Simulation summary

r²SCAN+rVV10 run on SiHMe3 adsorbed on bare W(110), coverage 0.88 per nm², intact (remark: at best metastable, as a reacted form is lower in r2SCAN+rVV10) finished: shortest bond length between an H atom of the adsorbate and an W atom of the surface = 2.32 Å, largest C-H bond length change upon adsorption = 0.022 Å